Computed values

With DFT (PBEsol), we obtain for a film, in (10-10) orientation, of Pd2Te3 (about 11 Å thick) a work function Φ of 4.7 eV.

Calculations on the (0001) surface of Mg2RuIn in P63/mmc (8.3 Å film) with r2SCAN meta-GGA (remark: doubtful) yield a work function Φ of 3.4 eV.

With HSE06 hybrid DFT, we obtain for the (101) VMo4GeSi2 surface in I4/mcm (10.8 Å film) a work function Φ of 4.3 eV.

With HSE06 hybrid DFT, we obtain for a 2D sheet of Ta2BSe2 a work function Φ of 5.3 eV.

With DFT (PBEsol), we obtain for the (010) ScZnSn surface in Pnma (8.6 Å film) a work function Φ of 4.3 eV.

Calculations on the (100) AgIn8 surface in I4/mmm (4.9 Å film) with DFT-LDA yield a work function Φ of 4.4 eV.

With DFT-LDA, we obtain for the (110) Ag4CuIn surface in P4/mmm (6.3 Å film) a work function Φ of 4.6 eV.

With DFT (PBEsol), we obtain for the (110) NbMoPt4 surface in Pmmm (4.5 Å film) a work function Φ of 5.0 eV.

Calculations on the (110) Hf2Pd3Ag surface in P4mm (7.3 Å film) with DFT (PBEsol) yield a work function Φ of 4.4 eV.

Calculations on the (100) ZrMo4 surface in I4/m (3.6 Å film) with HSEsol yield a work function Φ of 4.3 eV.

Calculations on the (11-20) V2Fe surface in P-3m1 (8.1 Å film) with DFT-LDA yield a work function Φ of 5.0 eV.

With DFT-LDA, we obtain for a 2D sheet of InVCGe in R3m (4 layers) (remark: doubtful) a work function Φ of 4.1 eV.